Computed values

Li₂Ga₂S₃Se (C2) by HISS => lowest optical phonon frequency at Γ (imaginary shown as negative) 103.2 cm⁻¹
YZrIr₂Al (I4̄m2), uniaxial [001] strain of +1.2% by DFT-PBEsol => V/N 20 A^3/atom
Nb₂Ni (Fmmm) by hybrid DFT (HSE06) => V/N 15 A^3/atom
Nb₃Mo₄ (R3̄m) by SCAN => near-Fermi-level density of states (DOS, window half-width ≈ 0.2 eV) 0.491 states/eV per atom
Fr2CuAgO4 (Amm2) by DFT-PBEsol => V/N 24 A^3/atom
Co₂AlSi (Fm3̄m) by DFT (r2SCAN) => lowest optical phonon frequency at Γ (imaginary shown as negative) 252.3 cm⁻¹
Rb₂V₂Br₅Cl (Amm2) by HISS (remark: not the ground state) => magnetic moment per atom 0.6 μB per atom
BaPdSn₃ (Fmm2) by DFT (r2SCAN) => V/N 27 A^3/atom
Ta₂Nb (C2/m) by hybrid DFT (HSE06) => near-Fermi-level density of states (DOS, window half-width ≈ 0.4 eV) 1.117 states/eV per atom
Ga₃AlAs₂Sb₂ (Pmm2), under biaxial strain of -0.8% in the (100) plane by TM => E_strain 1.505 meV atom⁻¹, average in-plane stress (tensile positive) -1.031 GPa
Al₆P₅As (Pmm2) by PET-OMAD-S (machine-learned potential) (remark: without LO-TO splitting) => highest Γ-point phonon frequency 452 cm⁻¹
BeCdSn₂Bi₄ (I4̄) by DFT-PBEsol (remark: without LO-TO splitting) => highest Γ-point phonon frequency 421 cm⁻¹
K₂BaSrSb₂ (P4̄m2) by DFT (r2SCAN) (remark: without LO-TO splitting) => highest Γ-point phonon frequency 139 cm⁻¹
La₄S₂TeSeH₄ (C2/m), under biaxial strain of -1.5% in the (010) plane by SevenNet-0 (machine-learned potential) => V/N 19 A^3/atom
Hf₃TaN (Pm3̄m) by RPA@r2SCAN => enthalpy of formation -0.7 eV atom⁻¹
BaAlAuGa2 (Imm2) by DFT-PBEsol => bulk modulus B_0 66 GPa
BaLaAgS₃ (Cmcm) by DFT-PBEsol => m_h* (harmonic average over directions) 0.574 mₑ, polycrystalline shear modulus in the Voigt-Reuss-Hill approximation 14.40 GPa, E_Hill 39.41 GPa, ν_H 0.368, longitudinal sound speed in the polycrystalline material 3.615 km s⁻¹
BiAsSeTe2 (P2/m) by HSE06+D3(BJ) => enthalpy of formation -0.2 eV atom⁻¹
Mo₅Sn (P2/m) by PET-MAD-S 1.6 (machine-learned potential) => ω_max(Γ) of the simulation cell 261.6 cm⁻¹
Ba₂GaBiO₆ (Fm3̄m) by vdW-DF2 => lowest optical phonon frequency at Γ (imaginary shown as negative) -79.98 cm⁻¹
V3In (Pm-3n) by DFT-PBEsol => lowest optical phonon frequency at Γ (imaginary shown as negative) 76.15 cm⁻¹
Ga₇PSb₆ (I4̄m2) by DFT-PBEsol => bulk modulus B_0 54 GPa
InGaAl₂N₄ (R3̄m) by mBJ => calculated smallest valence-to-conduction band gap at the same k-point 3.652 eV
MoWOF₈ (Cm) by PBEsol+SOC => largest on-site spin moment 1.311 μB, maximum absolute site-resolved orbital moment m_orb 0.118 μB